SevenNet-0 (machine-learned potential) predicts that a neutral O vacancy (site 3 of 3) in LiBa5Nb4O15 [R-3m] (25-atom cell, from the pure elements) has a formation energy of 5.71 eV.